According to DFT (r2SCAN), the recoil ejection of F from the surface of initially clean TiN(100) with 11.2 F atoms added per nm² (F recoil perpendicular to and away from the surface, outermost site, 1 F–Ti surface bond, cell area 0.71 nm², 0 K) has an initial length of the F–Ti bond to the surface of 1.75 Å, a Bader effective charge of the struck fluorine atom before momentum transfer of -0.56 e and an average Bader charge on the bonded Ti neighbours prior to recoil of 2.04 e.